| formula | functional | remark | rate per path of exchange with a surface atom (25 °C) [s⁻¹] | rate per path of exchange with a surface atom (100 °C) [s⁻¹] | rate per path of exchange with a surface atom (250 °C) [s⁻¹] | rate per path of exchange with a surface atom (400 °C) [s⁻¹] |
|---|---|---|---|---|---|---|
| adsorbed Au monomer on Cu(100) stretched biaxially by 3% | transition-state theory on r2SCAN+rVV10 | not checked against measurements; the prefactor is assumed, and may be tenfold off | 6.8 | 1400 | 600000 | 1.7e+07 |